Cd4N2Se (space group Cmcm) by GGA-PBEsol -> volume 16.9 A^3/atom
triclinic BeAu2SiTeSe3 (space group P1), with the lattice vectors of BeAg2SiTeSe3 by HSE -> theoretical lowest direct bandgap 1.719 eV
tetragonal Pb2SnTiO6 (space group P4/mmm) by rSCAN -> E_f -2.11 eV per atom
cubic Pb2ScNbO6 (space group Fm-3m) by r²SCAN -> mass density 7.982 g/cm^3, mean distance to the closest neighbouring atom 2.173 Å, a 8.141 Å, average of the 6 shortest interatomic distances from the Sc site 2.087 Å
Fe2NiPtGe8 (space group Immm), on the lattice of Fe2CoNiGe8 by HSE -> DOS within ~0.4 eV of EF 0.145 states/eV per atom, spin polarisation near the Fermi level 43.52 %, highest spin moment of any atom 1.407 μ_B
tetragonal Ta2Co2Ag (space group P4/mbm) by LDA -> volume 14.0 A^3/atom
LaHf5N4 (space group C2/m) by r²SCAN -> E_f -1.42 eV per atom
Mg3ZnV2O8 (space group R-3m), -2.4% uniaxial strain along [0001] by GGA-PBEsol -> volume 10.3 A^3/atom
rhombohedral Mg2InSbO6 (space group R3), uniaxial ε_[0001] = +2%, ε⊥ = 0 by GGA-PBEsol -> median energy of optical transitions 8.375 eV, total energy per atom referenced to zero strain 3.147 meV per atom, uniaxial tensile stress (negative in compression) 4.885 GPa
monoclinic Mo4VSTe9 (space group Cm) by rVV10 -> DOS within ~0.4 eV of EF 0.471 states/eV per atom
AgCu2PO4 (space group I-42m) by r²SCAN -> DOS within ~0.2 eV of EF 0.648 states/eV per atom
orthorhombic W3Co3Pt2 (space group Pmm2) by PBEsol+DMFT -> largest persistent d-electron local moment in the paramagnet 0.887 μ_B, largest instantaneous d-shell magnetic moment 1.656 μ_B, quasiparticle mass enhancement 1.991